Calculated properties

[GFN1-xTB (tight binding)] ordered MoS0.5Se1.5 in P3m1, no. 156 (remark: doubtful: it relaxed to a cell whose proportions differ from the given one's by over 8%): atomic volume = 19.6 A^3/atom
[revTPSS] ordered Sn0.5Ge0.5 in P63/mmc, no. 194 (remark: doubtful: it relaxed to a cell whose proportions differ from the given one's by over 8%): density of states at the Fermi level = 0.521 states/eV per atom, average electron speed at the Fermi level = 10.79 10⁵ m/s, energy difference ΔE with respect to the C2/m phase = 65.82 meV atom⁻¹
[revPBE] ZnY2Se4 spinel (remark: doubtful: it includes the strain energy of another functional's geometry): ΔEf = -1.50 eV atom⁻¹
[r2SCAN] Au2Th in P6/mmm, no. 191 (remark: without LO-TO splitting): ω_max(Γ) = 145 cm^-1